Computed values

Formula, Space group, Functional, Average volume per atom [A^3/atom]
tellurium, "P3₂21, trigonal", PBEsol+D3(BJ), 30.3